Task: estimate the DFT-PBEsol result for Pb7SeTe6 (I4/mmm, #139).
Answer: calculated widest gap near the Fermi level 0.416 eV and calculated gap between filled and empty levels 0.416 eV

Q: What does PET-OMAD-S (machine-learned potential) give for a (010) slab of Ca3Mg2In3 (Immm, #71) (t_film = 12.3 Å)?
A: The surface energy is 0.59 J/m².

Q: What does r2SCAN+rVV10 give for Sn substituting for Sc (site 4 of 4) in YSc4AlN6 (Pm) (1 in 16)?
A: The calculated widest gap near the Fermi level is 0.799 eV and the calculated gap between filled and empty levels is 0.000 eV.

Task: estimate the HISS result for a (11-20) slab of corundum-type indium oxide (t_film = 5.5 Å).
Answer: calculated band gap 3.02 eV
In the lab, bulk In2O3 (corundum (α), R-3c) shows an optical gap of 3.7 eV.